Calculated properties

Compound; Space group; Theory; Λ at κ_cum/κ_L = 0.5 (r2SCAN phonon BTE, 300 K) [nm]; τ_4ph⁻¹/τ_tot⁻¹ for heat-carrying modes (r2SCAN-BTE, T = 300 K) [%]
AgCdInPo3; Cm; r2SCAN meta-GGA; 29.2; 39.0